Computed values

| Compound | Symmetry | Case | Functional | Remark | Result |
|---|---|---|---|---|---|
| Hf2ZrS2Se4 | C2/m | -3% biaxial strain in the (001) plane | PET-OMat-S+D3(BJ) (machine-learned potential) | - | volume 23 Å³ per atom |
| La4S2TeSeH4 | C2/m | - | DFT (r2SCAN) | - | theoretical smallest direct gap 2.441 eV |
| dolomite (CaMgC2O6) | - | - | hybrid DFT (HSE06) | - | theoretical band gap 7.2 eV |
| HfSn2SiO8 | I-4m2 | - | AM05 | - | theoretical smallest direct gap 2.281 eV |
| V3Mn6Zn2Cd | Cmmm | - | DFT (PBEsol) | doubtful | net magnetic moment 0.7 μB per atom |
| Ba2AuAs | Fm-3m | constrained to the Ba2AuSb lattice | GAM | - | theoretical band gap 0.4 eV |
| Al2SSe2 | Imm2 | - | DFT (PBEsol) | - | formation energy -0.9 eV per atom |
| CuC2N2Te2 | P-1 | - | TASK | - | density of states within about 0.2 eV of the Fermi level 0.112 states/eV per atom |
| ordered K3AuSe1.5S0.5 | R3 | - | DFT (PBEsol) | - | shear modulus (Hill average) 8.40 GPa; Young's modulus (Hill average) 22.00 GPa; highest zone-centre vibration of the computed cell 335.9 cm⁻¹; energy of mixing from K3AuSe2 and K3AuS2 in the R-3c structure 1.284 meV/atom; Poisson's ratio (Hill average) 0.310; longitudinal speed of sound in a polycrystal 2.858 km/s |
| K2ThSb2 | P-3m1 | - | PET-OMat-S (machine-learned potential) | - | lowest optical phonon at the zone centre (negative if imaginary) 77.94 cm⁻¹ |
| Ga3NP2 | C222 | - | PET-OMAD-S+D3(BJ) (machine-learned potential) | - | volume 16 Å³ per atom |
| Ga4BAs5 | I-4m2 | under uniaxial strain of -1% in the [100] direction | revPBE0 | - | theoretical band gap 1.8 eV |
| LaAuO | P4/nmm | - | HISS | without LO-TO splitting | highest zone-center phonon frequency 457 cm⁻¹ |
| In2Ga4PBi5 | P3m1 | - | r2SCAN+SOC | - | formation energy 0.0 eV per atom |
| YCuBC | P4/nmm | - | DFT (PBEsol) | - | elastic constant C33 267.4 GPa; elastic constant C44 74.44 GPa; Poisson's ratio (Hill average) 0.255; longitudinal speed of sound in a polycrystal 6.686 km/s; transverse speed of sound in a polycrystal 3.836 km/s; elastic Debye temperature 550.3 K |
| MnFe | P4/mmm | - | DFT (PBEsol) | doubtful | energy of mixing from Fe and Mn in the Fm-3m structure -33.45 meV/atom |